compound & space group & system & method & remark & result \\
\hline
Co4 Cr2 Ga7 & R$\bar{3}$m, #166 & double counting: fixed, bands: r2scan, kelvin: 600 & r2SCAN+DMFT at 600 K with a fixed double counting, paramagnetic, with an assumed rate for phonons & - & resistivity at 600 K by DMFT 157 μΩ cm; Seebeck coefficient at 600 K by DMFT 20 μV/K \\
Ir1 Mg2 Ni1 O6 & P2$_{1}$/c, #14 & - & r2SCAN+DMFT at 600 K, paramagnetic, with an assumed rate for phonons & with mostly assumed scattering & resistivity at 600 K by DMFT 204 μΩ cm \\
W6Fe6C & Fd-3m & double counting: fixed, bands: r2scan, kelvin: 600 & r2SCAN+DMFT at 600 K with a fixed double counting, paramagnetic, with an assumed rate for phonons & - & resistivity at 600 K by DMFT 71 μΩ cm \\
B16 Ca1 Dy3 Mn3 W1 & Pm, #6 & double counting: fixed, bands: r2scan, kelvin: 600 & r2SCAN+DMFT at 600 K with a fixed double counting, paramagnetic, with an assumed rate for phonons & with mostly assumed scattering & resistivity at 600 K by DMFT 269 μΩ cm \\
Ge3 Mn16 Sb1 Te8 & C2/m, #12 & double counting: fixed, bands: r2scan, kelvin: 600 & r2SCAN+DMFT at 600 K with a fixed double counting, paramagnetic, with an assumed rate for phonons & - & resistivity at 600 K by DMFT 1130 μΩ cm; paramagnet's Seebeck coefficient at 600 K by DMFT -17 μV/K \\
Ni4 O5 & I4/m, #87 & double counting: following, bands: r2scan, kelvin: 600 & r2SCAN+DMFT at 600 K, paramagnetic, with an assumed rate for phonons & - & resistivity at 600 K by DMFT 233 μΩ cm \\
Al2 B2 Fe3 & P2/m, #10 & double counting: fixed, bands: r2scan, kelvin: 600 & r2SCAN+DMFT at 600 K with a fixed double counting, paramagnetic, with an assumed rate for phonons & - & resistivity at 600 K by DMFT 205 μΩ cm \\
Cs1 Fe4 Te4 & Cmmm, #65 & double counting: fixed, bands: r2scan, kelvin: 600 & r2SCAN+DMFT at 600 K with a fixed double counting, paramagnetic, with an assumed rate for phonons & - & resistivity at 600 K by DMFT 1008 μΩ cm \\
Li1 Ni7 O8 & P$\bar{1}$, #2 & double counting: following, bands: r2scan, kelvin: 600 & r2SCAN+DMFT at 600 K, paramagnetic, with an assumed rate for phonons & - & resistivity at 600 K by DMFT 393 μΩ cm; Seebeck coefficient at 600 K by DMFT 63 μV/K \\
B6 Co20 Cr1 Ta2 & Fm$\bar{3}$m, #225 & double counting: fixed, bands: r2scan, kelvin: 600 & r2SCAN+DMFT at 600 K with a fixed double counting, paramagnetic, with an assumed rate for phonons & - & resistivity at 600 K by DMFT 89 μΩ cm \\
Mn4Fe & P213 & double counting: fixed, bands: r2scan, kelvin: 600 & r2SCAN+DMFT at 600 K with a fixed double counting, paramagnetic, with an assumed rate for phonons & - & resistivity at 600 K by DMFT 142 μΩ cm; Seebeck coefficient at 600 K by DMFT -5 μV/K \\
Co3 Ge2 Zr1 & C2/m, #12 & - & r2SCAN+DMFT at 600 K with a fixed double counting, paramagnetic, with an assumed rate for phonons & with mostly assumed scattering & resistivity at 600 K by DMFT 141 μΩ cm; paramagnet's Seebeck coefficient at 600 K by DMFT 0.0 μV/K \\
RaFe2As2 & I4/mmm & double counting: fixed, bands: r2scan, kelvin: 600 & r2SCAN+DMFT at 600 K with a fixed double counting, paramagnetic, with an assumed rate for phonons & - & resistivity at 600 K by DMFT 308 μΩ cm \\
L12 FePd$_{3}$ & - & double counting: fixed, bands: r2scan, kelvin: 600 & r2SCAN+DMFT at 600 K with a fixed double counting, paramagnetic, with an assumed rate for phonons & - & resistivity at 600 K by DMFT 89 μΩ cm \\
Fe2 Mn3 & P4$_{1}$32, #213 & double counting: fixed, bands: r2scan, kelvin: 600 & r2SCAN+DMFT at 600 K with a fixed double counting, paramagnetic, with an assumed rate for phonons & - & resistivity at 600 K by DMFT 130 μΩ cm; Seebeck coefficient at 600 K by DMFT -8 μV/K \\
Co5 In11 & P2/m, #10 & double counting: fixed, bands: r2scan, kelvin: 600 & r2SCAN+DMFT at 600 K with a fixed double counting, paramagnetic, with an assumed rate for phonons & with mostly assumed scattering & resistivity at 600 K by DMFT 223 μΩ cm; paramagnet's Seebeck coefficient at 600 K by DMFT -53 μV/K \\